[r²SCAN] Sr₃Au₂Zn₃ (010) (space group Cmcm): surface energy = 0.56 J/m²
[r²SCAN] Fe₆CoAl (12-32) (space group R-3m): surface energy = 2.51 J/m²
[DD-r2SCANH with spin-orbit coupling] ordered AgGaSe₀.₅S₁.₅ (space group C2): calculated band gap = 2.38 eV
[r²SCAN] Y₄ZnSi₃ (001) (space group Pmm2): surface energy = 1.00 J/m²
[r²SCAN] Ba4Dy2Cu6NiO15 (space group Cmmm), neutral O vacancy, O-rich: defect formation energy = 1.57 eV
[r²SCAN] SrMg2Rh (space group Cmcm), neutral Mg vacancy, Mg-rich: defect formation energy = 1.52 eV
[r2SCAN+rVV10] PtSnTe (space group P2₁3): shear modulus = 63 GPa, Young's modulus = 159 GPa
[r2SCAN+rVV10] YB₆ (space group Pm-3m): shear modulus = 87 GPa, Young's modulus = 224 GPa [lab value: Young's modulus 383 GPa]